Q: What does PBE give for VMn2Rh3Ge3 (Ima2)?
A: The V/N is 15 Å3/atom.

Task: estimate the PBE result for ordered W0.5Mo0.5N (No. 58) (-1.6% biaxial strain in the (001) plane).
Answer: N(E) within ~0.2 eV of EF 0.412 states/eV per atom and mean in-plane stress σ∥ (positive = tensile) -11.99 GPa

Task: estimate the PBE result for GePb3C3Sn (No. 6) (-2% biaxial strain in the (100) plane).
Answer: N(E) within ~0.2 eV of EF 0.204 states/eV per atom, E(ε) − E(0) 7.998 meV per atom and mean in-plane stress σ∥ (positive = tensile) -2.942 GPa

Task: estimate the PBEsol result for ScSn2NbO6 (P4/mmm) (remark: without LO-TO splitting).
Answer: ω_max(Γ) 749 cm⁻¹

Task: estimate the PBEsol result for AuAg3 (No. 59) (-1.2% uniaxial strain along [010]).
Answer: first-shell Ag bond distance (max.) 2.893 Å and mean transverse normal strain 0.437 %

As measured, unstrained Si (Fd-3m) has a hole mass of 0.49 m_e (300 K).
Task: estimate the LDA result for hexagonal diamond Si (P63/mmc) (+2.4% uniaxial strain along [0001], other dimensions held).
Answer: orientationally averaged effective hole mass (harmonic average) 0.262 m_e, E(ε) − E(0) 7.404 meV per atom and uniaxial tensile stress (negative in compression) 4.928 GPa

Q: What does LDA give for PbS (No. 186)?
A: The lowest zone-center optical phonon frequency (negative if imaginary) is 36.13 cm⁻¹.

Q: What does PBE give for MnFePt6 (No. 225) (on the lattice of MnFeNi6) (remark: doubtful)?
A: The N(E) within ~0.2 eV of EF is 0.920 states/eV per atom and the highest spin magnetic moment among all atomic sites is 3.127 μB.

Task: estimate the LDA result for GaAlBN3 (No. 156) (remark: doubtful: it includes the strain energy of another functional's geometry).
Answer: enthalpy of formation -0.2 eV atom⁻¹

Task: estimate the LDA result for ordered AlSe0.5S0.5 (No. 156).
Answer: calculated minimum vertical band gap 2.280 eV

Task: estimate the r2SCAN result for AgCo2AsO4 (Pmn21).
Answer: highest spin magnetic moment among all atomic sites 2.550 μB

Q: What does PET-OMAD-S (machine-learned potential) give for ScNbGe4 (F222) (remark: without LO-TO splitting)?
A: The ω_max(Γ) is 311 cm⁻¹.